PBEsol on r2SCAN geometries run on an extra Zn atom in amorphous Zr2Al2O7, charge 0, mean over cells' lowest sites (remark: not checked against measurements; a learned potential made the glass; charge or spin leaves the guest in some cells) finished: solution energy relative to bulk Zn = 1.84 eV, dissolution energy with respect to a free Zn atom = 0.26 eV